{"compound": "MgCr(CO3)2", "space_group": "P-1, triclinic", "method": "r²SCAN+U+rVV10", "remark": "the magnetic order is undecided", "maximum local magnetic moment [μ_B]": 2.90, "magnetic polarization J [T]": 0.00}
{"compound": "V3Te2Se", "space_group": "Pbcm, orthorhombic", "method": "r²SCAN+rVV10", "maximum local magnetic moment [μ_B]": 2.48, "magnetic polarization J [T]": 0.00, "ferromagnetic stabilization energy relative to the lowest competing magnetic order [meV per magnetic atom]": -197}
{"compound": "YNbPd2Se5", "space_group": "Pmm2, orthorhombic", "method": "r²SCAN+rVV10", "maximum local magnetic moment [μ_B]": 0.53, "magnetic polarization J [T]": 0.00, "abs((N_↑ − N_↓)/(N_↑ + N_↓)) at EF [%]": 0.00, "ferromagnetic stabilization energy relative to the lowest competing magnetic order [meV per magnetic atom]": -16}
{"compound": "Pd2Al3O7", "space_group": "P3, trigonal", "method": "r²SCAN", "remark": "the magnetic order is undecided", "maximum local magnetic moment [μ_B]": 0.31, "magnetic polarization J [T]": 0.02, "abs((N_↑ − N_↓)/(N_↑ + N_↓)) at EF [%]": 78, "ferromagnetic stabilization energy relative to the lowest competing magnetic order [meV per magnetic atom]": 1}
{"compound": "MnVO4", "space_group": "I41md", "method": "r²SCAN+U", "maximum local magnetic moment [μ_B]": 2.73, "magnetic polarization J [T]": 0.81, "ferromagnetic stabilization energy relative to the lowest competing magnetic order [meV per magnetic atom]": 20.7}
{"compound": "YCrNbO6", "space_group": "P2/c, monoclinic", "method": "r²SCAN+U", "remark": "the magnetic order is undecided", "maximum local magnetic moment [μ_B]": 2.12, "magnetic polarization J [T]": 0.23, "abs((N_↑ − N_↓)/(N_↑ + N_↓)) at EF [%]": 100, "ferromagnetic stabilization energy relative to the lowest competing magnetic order [meV per magnetic atom]": 0.0}
{"compound": "TcAg2Zn", "space_group": "P-3m1, trigonal", "method": "r²SCAN", "remark": "the magnetic order is undecided", "maximum local magnetic moment [μ_B]": 0.20, "magnetic polarization J [T]": 0.02, "abs((N_↑ − N_↓)/(N_↑ + N_↓)) at EF [%]": 6, "ferromagnetic stabilization energy relative to the lowest competing magnetic order [meV per magnetic atom]": 1}
{"compound": "Ca2NiMoO6", "space_group": "P4/mmm, tetragonal", "method": "r²SCAN+U", "maximum local magnetic moment [μ_B]": 1.48, "magnetic polarization J [T]": 0.00, "abs((N_↑ − N_↓)/(N_↑ + N_↓)) at EF [%]": 0.00, "ferromagnetic stabilization energy relative to the lowest competing magnetic order [meV per magnetic atom]": -7}
{"compound": "MoNi4P", "space_group": "P4/nmm", "method": "r²SCAN", "remark": "the magnetic order is undecided", "maximum local magnetic moment [μ_B]": 0.67, "magnetic polarization J [T]": 0.19, "abs((N_↑ − N_↓)/(N_↑ + N_↓)) at EF [%]": 58, "ferromagnetic stabilization energy relative to the lowest competing magnetic order [meV per magnetic atom]": 1}
{"compound": "Mn4Rh2IrGa", "space_group": "I-4m2, tetragonal", "method": "r²SCAN", "maximum local magnetic moment [μ_B]": 3.76, "magnetic polarization J [T]": 0.00, "abs((N_↑ − N_↓)/(N_↑ + N_↓)) at EF [%]": 0.00, "ferromagnetic stabilization energy relative to the lowest competing magnetic order [meV per magnetic atom]": -228}
{"compound": "SrZnNiO3", "space_group": "P4/mmm, tetragonal", "method": "r²SCAN+U", "remark": "the magnetic order is undecided", "maximum local magnetic moment [μ_B]": 1.04, "magnetic polarization J [T]": 0.00, "abs((N_↑ − N_↓)/(N_↑ + N_↓)) at EF [%]": 0.00, "ferromagnetic stabilization energy relative to the lowest competing magnetic order [meV per magnetic atom]": -1}
{"compound": "ZnMn4O5", "space_group": "I-4, tetragonal", "method": "HSE06", "maximum local magnetic moment [μ_B]": 4.00, "magnetic polarization J [T]": 0.00, "ferromagnetic stabilization energy relative to the lowest competing magnetic order [meV per magnetic atom]": -162}